Simulation summary

Cs1 F6 Sc1 Tl2 [I4/m, tetragonal] (at 2 GPa) was studied in LAK (remark: doubtful), where its orientationally averaged effective hole mass (harmonic average) equals 2.124 m0.

Within GLLB-SC, C2 Si9 Sn1 [P3, trigonal] (+2% biaxial strain in the (0001) plane) is found to have an orientationally averaged effective hole mass (harmonic average) of 0.370 m0.

Within DFT-PBEsol, Al2CS [P3m1] (-2.4% biaxial strain in the (11-20) plane) (remark: doubtful) is found to have an orientationally averaged effective hole mass (harmonic average) of 0.526 m0.

rock-salt strontium sulphide (at 3 GPa) was studied in PBE+D3, where its orientationally averaged effective hole mass (harmonic average) equals 0.495 m0.

KLaHf2O6 [Fm-3m] was studied in AM05 (remark: doubtful), where its orientationally averaged effective hole mass (harmonic average) equals 1.370 m0.

Within RPBE, Ge2 Hf1 O8 Ti1 [Immm, orthorhombic] is found to have an orientationally averaged effective hole mass (harmonic average) of 1.886 m0.

Within DFT-PBE, F4 In1 Na1 [R-3m, rhombohedral] (remark: doubtful) is found to have an orientationally averaged effective hole mass (harmonic average) of 5.134 m0.

Within RPBE+D3, Cl3 I3 In1 Sb1 [P3, trigonal] (on the lattice of BiSbCl3I3) (remark: doubtful) is found to have an orientationally averaged effective hole mass (harmonic average) of 3.014 m0.

LiAlTi2O6 [Pmm2] was studied in DFT-r2SCAN (remark: doubtful: two programs disagree under PBEsol), where its orientationally averaged effective hole mass (harmonic average) equals 1.741 m0.

Within mBJ, zirconium titanate [P-4m2, tetragonal] (at 4 GPa) (remark: doubtful) is found to have an orientationally averaged effective hole mass (harmonic average) of 1.401 m0.

K2SbNbO6 [Fm-3m] was studied in DFT-PBEsol (remark: doubtful), where its orientationally averaged effective hole mass (harmonic average) equals 1.333 m0.

Within DFT-PBEsol, a sheet of VSeTe (+1% uniaxial strain along a shortest lattice vector) (remark: doubtful: the gap is so narrow that the bands may be inverted) is found to have an orientationally averaged effective hole mass (harmonic average) of 0.923 m0.

Within DFT-PBEsol, In1 N4 Sc2 Y1 [Cm, monoclinic] (+1.5% uniaxial strain along [100]) is found to have an orientationally averaged effective hole mass (harmonic average) of 0.413 m0, a strain energy of 2.652 meV per atom and a uniaxial stress σ (positive in tension) of 4.770 GPa.

Within DFT-PBE, Ge3 Si2 Sn1 [I-4m2, tetragonal] (remark: doubtful: the gap is so narrow that the bands may be inverted) is found to have an orientationally averaged effective hole mass (harmonic average) of 0.080 m0.

Within DFT-PBE, Al2 As1 Ga1 P2 [Imm2, orthorhombic] is found to have an orientationally averaged effective hole mass (harmonic average) of 0.257 m0.

silver aluminum disulfide [P3m1, trigonal] (+1% uniaxial strain along [1-100]) was studied in PBE+D3(BJ), where its orientationally averaged effective hole mass (harmonic average) equals 0.708 m0, its strain energy equals 0.597 meV per atom and its uniaxial stress σ (positive in tension) equals 1.056 GPa.